Computed values

Formula, Symmetry, System, Theory, Remark, Cell volume per atom [Å³ per atom]
BaAu2SiS3Se, C2, C2 order with 50% unlike pairs, r²SCAN, -, 25.5
Ni3Cd, I4/mmm, no spin, GGA-PBEsol, -, 12.4
Ni-Co-Ga compound Ni3Co4Ga, P4/mmm, -, PET-OMat-S (machine-learned potential), -, 11.2
beta-O, R-3m, -, r2SCAN+D3(BJ), "doubtful: the pseudopotential, basis or grid may have caused an error", 17.4
magnesium zinc oxide (Mg4Zn3O7), R-3m, at a pressure of 4 GPa, rigid-ion Morse (force field), -, 9.1
sodium gold telluride (Na3AuTe2), I4_132, +1.2% [111] uniaxial strain, MACE-MPA-0 (machine-learned potential), -, 31.3
vanadium cobalt germanide (VCo6Ge), P4/mmm, -, GGA-PBEsol, -, 10.7
aluminum titanium carbide (Al4Ti3C6), R-3m, -, r²SCAN, -, 10.8